When the Sc-Rh-Co-Hg compound Sc$_4$RhCo$_2$Hg (R$\bar{3}$m) is calculated with PET-OMat-S (machine-learned potential), the bulk elastic modulus is 104 GPa.